First-principles data

At the r2SCAN with spin–orbit coupling level, hole-type charge carriers in tetragonal YB2C2 [P4/mbm] (remark: The undoped crystal's own electrons and holes change the coefficient by 10 μV/K or more up to 10²¹ per cm³ at 300 K, up to 10²¹ at 600 K and up to 10²¹ at 900 K, and the second set's often at heavier doping and lower temperature too. Those values, of which some even have their sign reversed, hang on the overlap, and on giving electrons and holes the same relaxation time. r2SCAN can close a real gap. HSE06 gives these bands no gap) shows a S at carrier concentration 1e+18 cm⁻³ and T = 600 K of -10 μV K⁻¹, a S at carrier concentration 1e+19 cm⁻³ and T = 600 K of -10 μV K⁻¹, a S at carrier concentration 1e+20 cm⁻³ and T = 600 K of -10 μV K⁻¹ and a S at carrier concentration 1e+21 cm⁻³ and T = 600 K of -11 μV K⁻¹.